Computed values

| Compound | Space group | Theory | Remark | E_f [eV/atom] |
|---|---|---|---|---|
| Ag₃Tl₃TeSe₅ | #8 | PET-MAD-S 1.6 (machine-learned potential) | - | -0.20 |
| TiAuZn₂ | #123 | BLYP | - | -0.29 |
| Ti₃Mo₃Al₂ | #25 | DFT (LDA) | doubtful: it includes the strain energy of another functional's geometry | -0.23 |
| In3CrNi2O6 | C2/m | DFT (r2SCAN) | - | -1.30 |